DFT results

CsCl-type CaPd in Pm-3m
functional: PET-MAD-S 1.6 (machine-learned potential)
bulk elastic modulus: 63 GPa

ZB indium(III) phosphide, biaxial ε∥ = -0.75%, (111) plane
functional: HSE06@PBE
calculated minimum direct band gap: 1.381 eV
lab value: unstrained InP (cubic (-43m), F-43m): band gap = 1.35 eV

In2GaN3 in Immm
functional: HSEsol
calculated energy gap: 1.38 eV

tetragonal IrCu in P4/mmm, no. 123
functional: PW91
density of states N(E) averaged over approximately EF ± 0.4 eV: 1.386 states/eV per atom
enthalpy of mixing ΔH_mix with respect to pure Fm-3m iridium and Fm-3m copper: 275.4 meV atom⁻¹